{"compound": "Si2H6 adsorption on Si0.5Ge0.5(100), each dimer OH-terminated at Si and H-terminated at Ge, in an alternating (zigzag) arrangement along the row", "system": "coverage 0.82 × 10¹⁴ cm⁻², molecular state", "method": "r²SCAN+rVV10", "remark": "one random arrangement of the alloy; at best metastable, as a reacted form is lower in r2SCAN+rVV10", "deformation energy of the surface [eV]": 0.04, "deformation energy of the adsorbate [eV]": 0.06, "interaction energy of the deformed adsorbate and surface [eV]": -0.56, "nonlocal dispersion term of the adsorption energy [eV]": -0.27}